{"formula": "hexagonal Mn2Co2SiGe", "sg": "#187", "xc": "vdW-DF2", "density of states within about 0.2 eV of the Fermi energy [states/eV per atom]": 0.837, "spin polarisation in the vicinity of the Fermi level [%]": -20.66, "highest spin magnetic moment among all atomic sites [μB]": 2.105}
{"formula": "orthorhombic Mg3MnN3", "sg": "#63", "case": "neutral manganese vacancy defect, 28-atom cell", "xc": "PBE0", "calculated energy separation between the highest filled and lowest empty states [eV]": 2.293, "net spin magnetic moment per cell [μB]": 1, "highest spin magnetic moment among all atomic sites [μB]": 0.961}
{"formula": "trigonal MgCd4Zn3S8", "sg": "#156", "case": "sulfur-site antimony (site 5 of 8), 1 in 24", "xc": "WC", "remark": "doubtful: the moment doesn't fit the electron count, so bands are partly filled on this k-mesh", "net spin magnetic moment per cell [μB]": 0.750, "highest spin magnetic moment among all atomic sites [μB]": 0.331}
{"formula": "orthorhombic MnCo3B2", "sg": "#42", "case": "(110) surface, 7.2 Å film", "xc": "HSE03", "electron work function [eV]": 4.20}
{"formula": "cubic ZrAgPdSn", "sg": "#216", "xc": "HISS", "density of states within about 0.4 eV of the Fermi energy [states/eV per atom]": 0.297}
{"formula": "rhombohedral KScSe2", "sg": "#166", "case": "(11-20) surface, 7.9 Å film", "xc": "HISS", "remark": "doubtful: it includes the strain energy of another functional's geometry", "γ_surf [J/m²]": 0.52}
{"formula": "rhombohedral CdAl2SnO6", "sg": "#146", "case": "neutral cadmium-on-aluminum antisite (site 1 of 2), 40-atom cell, from the pure elements", "xc": "TPSS", "remark": "doubtful: it includes the strain energy of another functional's geometry", "defect formation energy [eV]": 8.24}
{"formula": "monoclinic WTaAs3", "sg": "#12", "case": "(100) surface, 22.1 Å film", "xc": "HSE12s", "density of states within about 0.2 eV of the Fermi energy [states/eV per atom]": 0.351}
{"formula": "Y2C", "case": "slab cut parallel to the (11-20) plane, about 7 Å thick, with Lu for the outermost Y", "xc": "HSE06", "remark": "doubtful: this k-mesh is coarse for a metal", "electron work function [eV]": 2.91}
{"formula": "monoclinic Li2PtO3", "sg": "#12", "case": "(010) surface, 9.0 Å film", "xc": "HSE06", "conduction band minimum below the vacuum level [eV]": 5.26}
{"formula": "monoclinic In2PSb", "sg": "#6", "case": "neutral antimony vacancy defect (site 2 of 3), 24-atom cell, from the pure elements", "xc": "LDA", "remark": "doubtful: it includes the strain energy of another functional's geometry", "defect formation energy [eV]": 2.63}
{"formula": "Zn5In2Te6Se2", "sg": "Cm", "xc": "HSE06", "mean interatomic distance between selenium and its 3 nearest neighbouring atoms [Å]": 2.538, "mean interatomic distance between tellurium and its 3 nearest neighbouring atoms [Å]": 2.685}
{"formula": "triclinic La6IrCo", "sg": "#2", "xc": "PBEsol", "a-axis lattice constant [Å]": 6.759, "b-axis lattice constant [Å]": 6.760, "c [Å]": 7.597, "density ρ [g/cm^3]": 6.972, "mean distance to the closest neighbouring atom [Å]": 2.747, "mean interatomic distance between cobalt and its 6 nearest neighbouring atoms [Å]": 2.736}
{"formula": "triclinic Bi4Ta2O11", "sg": "#2", "xc": "optB88-vdW", "remark": "doubtful: it includes the strain energy of another functional's geometry", "heat of formation [eV per atom]": -2.16}
{"formula": "Hg3ZnSe2Te2", "sg": "R3m", "xc": "HISS", "calculated band-gap energy [eV]": 0.16}
{"formula": "Hf4CoP", "sg": "P4/mcc", "case": "(101) surface, 8.1 Å film", "xc": "HSE06", "electron work function [eV]": 3.57}
{"formula": "hexagonal V2Cl3Br3", "sg": "#189", "xc": "rev-vdW-DF2", "density of states within about 0.4 eV of the Fermi energy [states/eV per atom]": 0.616, "spin polarisation in the vicinity of the Fermi level [%]": 82.75, "highest spin magnetic moment among all atomic sites [μB]": 1.866}
{"formula": "CsPbAs", "sg": "R3m", "case": "(010) surface, 19.6 Å film", "xc": "r²SCAN+rVV10", "valence band maximum below the vacuum level [eV]": 2.86}
{"formula": "cubic Ti6Ir7Al16", "sg": "#225", "xc": "r²SCAN", "heat of formation [eV per atom]": -0.86}
{"formula": "trigonal GaAl3P2As2", "sg": "#156", "case": "(11-20) surface, 3.9 Å film", "xc": "r²SCAN+rVV10", "valence band maximum below the vacuum level [eV]": 6.01}
{"formula": "monoclinic Cd3Ga2GeO8", "sg": "#8", "case": "neutral cadmium vacancy defect (site 2 of 3), 28-atom cell, from the pure elements", "xc": "PBEsol", "defect formation energy [eV]": 4.01}
{"formula": "Ga2AlP2Sb", "sg": "Cm", "case": "(010) surface, 6.0 Å film", "xc": "PBEsol+D3(BJ)", "calculated smallest valence-to-conduction band gap at the same k-point [eV]": 0.510}
{"formula": "tetragonal MgLa2Y", "sg": "#99", "case": "(110) surface, 10.4 Å film", "xc": "r²SCAN", "mean distance to the closest neighbouring atom [Å]": 3.335, "extent of the slab's atomic coordinates along the surface normal [Å]": 8.121, "minimum interatomic distance [Å]": 3.184}
{"formula": "tetragonal BaPt2Ga2", "sg": "#129", "case": "(100) surface, 6.7 Å film", "xc": "r²SCAN", "γ_surf [J/m²]": 0.79}
{"formula": "monoclinic In5GaP6", "sg": "#5", "case": "(100) surface, 12.3 Å film", "xc": "HISS", "valence band maximum below the vacuum level [eV]": 5.85}
{"formula": "tetragonal Rb3Mn2Br7", "sg": "#139", "xc": "LDA", "remark": "not the ground state", "atomic volume [Å^3/atom]": 29.6}
{"formula": "trigonal Nb2Ru", "sg": "#164", "case": "(10-10) surface, 3.9 Å film", "xc": "r²SCAN", "γ_surf [J/m²]": 2.65}
{"formula": "monoclinic SrLaAgSe3", "sg": "#11", "case": "(100) surface, 15.3 Å film", "xc": "HSE06", "calculated smallest valence-to-conduction band gap at the same k-point [eV]": 2.149}
{"formula": "monoclinic CoSbS3", "sg": "#12", "case": "2D form, 2 layers", "xc": "rev-vdW-DF2", "calculated band-gap energy [eV]": 0.18}
{"formula": "MgAgAs-type TiPtGe", "case": "germanium-site magnesium, 1 in 8", "xc": "r²SCAN", "substitution energy E_sub [eV]": 1.78}
{"formula": "ScMnGe", "sg": "P4/nmm", "case": "(001) surface, 13.4 Å film", "xc": "HSE03", "calculated band-gap energy [eV]": 0.00}
{"formula": "Cr2Hf2C3", "sg": "C2/m", "case": "(001) surface, 9.7 Å film", "xc": "PBEsol", "electron work function [eV]": 4.19}